First-principles data

WFe2Ni (I-4m2), (100) surface, 3.6 Å film / HSE06 / calculated band gap: 0.00 eV
Hf2Au2In (P42/mnm), (100) surface, 11.2 Å film / HSE06 / calculated band gap: 0.00 eV
AlGaSb$_{2}$ (Pmn2$_{1}$, orthorhombic), (100) surface, 13.0 Å film / r2SCAN / calculated band gap: 1.10 eV
BiSbSe$_{3}$ (Pmn2$_{1}$, orthorhombic) / rVV10 / calculated band gap: 0.70 eV
GaIrFeHf (F$\bar{4}$3m, cubic) / HSE06 / calculated band gap: 1.11 eV
Mg$_{2}$SrP$_{2}$ (P$\bar{3}$m1, trigonal), (11$\bar{2}$0) surface, 10.7 Å film / HSE12s / calculated band gap: 1.98 eV
Fe$_{2}$Y$_{3}$B$_{2}$N$_{3}$ (I4/mmm, tetragonal), (100) surface, 5.1 Å film / HSE06 / calculated band gap: 0.00 eV
SnCu$_{2}$Br$_{6}$ (R$\bar{3}$, rhombohedral), sheet, 4 layers / HSE06+D3 / calculated band gap: 1.64 eV
Mo$_{3}$W$_{2}$S$_{2}$Se$_{8}$ (Cm, monoclinic), sheet, 1 layer / HSE06+D3(BJ) / calculated band gap: 1.97 eV
ReOF$_{2}$ (C2/m, monoclinic), sheet, 2 layers / HSE06 / calculated band gap: 0.00 eV
Al$_{2}$Pt$_{5}$Mg (I4/mmm, tetragonal) / HSE12 / calculated band gap: 0.00 eV
AlAgSTe (Cc, monoclinic) / DD-PBE0 / calculated band gap: 2.27 eV
GaNiIr$_{2}$Ti$_{3}$Si$_{2}$ (Amm2, orthorhombic) / r2SCAN+rVV10 / calculated band gap: 0.00 eV
Ti$_{3}$MgO$_{6}$ (R$\bar{3}$, rhombohedral), (11$\bar{2}$0) surface, 7.7 Å film / HSE06 / calculated band gap: 1.01 eV
Ti2Co2Cu (P4/mbm), (100) surface, 6.7 Å film / r2SCAN / calculated band gap: 0.00 eV
YNi2CuGa4 (R-3m), (11-20) surface, 10.1 Å film / PBEsol / calculated band gap: 0.00 eV
MgCN$_{2}$ (magnesium carbodiimide) (I$\bar{4}$2d, tetragonal), (110) surface, 9.5 Å film / HSE06 (remark: doubtful: the cells may differ in a second way, such as a distortion that only some of them made, so their differences needn't come from the stated change) / calculated band gap: 5.16 eV
As$_{2}$O$_{3}$ (arsenious oxide) (C2, monoclinic), sheet, 2 layers / LDA / calculated band gap: 3.62 eV [measured: bulk As2O3 (phase not stated): band gap 4.0 eV (approximate value)]
PdMoHf$_{2}$ (P4/mmm, tetragonal), (110) surface, 7.0 Å film / r2SCAN+SOC / calculated band gap: 0.00 eV
Al$_{2}$Pt$_{3}$Ni$_{3}$ (Fmmm, orthorhombic) / HSE06 (remark: doubtful: the cell isn't fully relaxed) / calculated band gap: 0.00 eV
VIrGa (P-62m), (10-10) surface, 18.6 Å film / EV93 / calculated band gap: 0.00 eV
In5SbP2S3 (Pmm2) / sX-LDA / calculated band gap: 0.31 eV
Al$_{5}$NP$_{3}$As (Imm2, orthorhombic), (100) surface, 3.8 Å film / HSE12s / calculated band gap: 1.94 eV
ZnTe (zinc telluride) (P4/nmm, tetragonal) / HSE06 / calculated band gap: 1.30 eV [measured: ZnTe (F-43m): band gap 2.2 eV (approximate)]
SnAgDy (P6$_{3}$mc, hexagonal) / HSE06 / calculated band gap: 0.00 eV
V$_{3}$C (Cmcm, orthorhombic), (110) surface, 8.4 Å film / r2SCAN+rVV10 / calculated band gap: 0.00 eV
RhGaSb (F-43m), (110) surface, 4.3 Å film / PBEsol+DMFT / calculated band gap: 0.00 eV
TiPt7 (I4/mmm) / HSE06 / calculated band gap: 0.00 eV
MoW$_{9}$Ta$_{2}$, (10-10) film, about 8 Å thick ({211} on the underlying cubic axes), with Co for the outermost W / HSE06 / calculated band gap: 0.00 eV
Tl$_{2}$LaAcTe$_{3}$Se (Pm, monoclinic) / HSE06 / calculated band gap: 1.80 eV
Ni$_{3}$Rh$_{2}$ (Immm, orthorhombic) / r2SCAN+rVV10 / calculated band gap: 0.00 eV
Mg5Au4Ge (P4/mmm), (101) surface, 9.5 Å film / HSE06 / calculated band gap: 0.00 eV